First-principles data

DFT (r2SCAN) run on Y5ZrRu6 (Immm) finished: bulk modulus = 129 GPa
hybrid DFT (HSE06) run on C16H24AgKN4O12 (I4/m) finished: calculated minimum direct band gap = 3.41 eV, calculated fundamental gap including spin–orbit effects = 3.42 eV
DFT (r2SCAN) run on Sr2CuO2Se (P4/mmm) finished: shear modulus μ = 44.7 GPa, Young's modulus E = 113 GPa, Poisson coefficient = 0.27, crystal density = 5.46 g/cm^3, B = 77.0 GPa, universal elastic anisotropy index = 1.1
DFT (r2SCAN) run on CaZnPb (P63/mmc) finished: lightness (L*) = 83, a* = -3, yellowness (b*) = 13, CIE 1976 a,b chroma = 13
DFT (r2SCAN) run on Cr2Rh2C (R-3m) finished: elastic constant C11 = 439 GPa, elastic constant C12 = 106 GPa, elastic constant C13 = 131 GPa, elastic constant C33 = 494 GPa, elastic constant C44 = 118 GPa, elastic constant C14 = 14.9 GPa
DFT (r2SCAN) run on Hf3Ru2Zn (P4/mmm) finished: mean atoms-in-molecules (AIM) basin volume for Hf = 13.8 Å3, mean atoms-in-molecules (AIM) basin volume for Ru = 21.4 Å3, mean atoms-in-molecules (AIM) basin volume for Zn = 18.4 Å3
DFT (r2SCAN) run on Mg4Pt2InGe (P-6m2) finished: interband imaginary permittivity ε″ at 3 eV = 11, interband imaginary permittivity ε″ at 5 eV = 6.8
r2SCAN+rVV10 run on Ta4WSe10 (Cm) finished: electric field gradient V_zz at W = 15.2 ×10²¹ V/m², EFG asymmetry parameter η at the W site = 0.86
r2SCAN+rVV10 run on MgCd4Te5 (R3m) finished: Cd 4d PDOS per atom integrated over occupied states = 10, cadmium 4d band centre (filled states only, valence band top at zero) = -8.25 eV, Te 5s PDOS per atom integrated over occupied states = 1.9, tellurium 5s band centre (filled states only, valence band top at zero) = -10.70 eV, Te 5p PDOS per atom integrated over occupied states = 5.1, tellurium 5p band centre (filled states only, valence band top at zero) = -1.94 eV
hybrid DFT (HSE06) run on SrMoN3 (P1) finished: calculated minimum direct band gap = 1.61 eV, calculated fundamental gap including spin–orbit effects = 1.41 eV
r2SCAN+rVV10 shifted to the HSE06 gap run on HgOsBr6 (C2/c) finished: index of refraction for b-polarized light (589 nm) = 3.05, principal refractive index at 589 nm (9° from a) = 3.06, refractive index at 589 nm nearly normal to the ab plane = 3.48
r2SCAN + SOC run on RbPN2 (C2/c) finished: energy separation of the spin-split valence bands = 0.00 meV, linear-in-k valence-band spin-splitting parameter = 0.00 eV Å, conduction band spin-splitting energy = 0.00 meV, CB spin-splitting coefficient α = 0.00 eV Å